{"compound": "InGa3Sb3As", "space_group": "Pmm2", "system": "+0.75% uniaxial strain along [100]", "method": "TPSS", "calculated band gap [eV]": 0.0}
{"compound": "Hg3Ga3Te2SeI3", "space_group": "P31m", "method": "HSE06+D3", "calculated band gap [eV]": 1.5}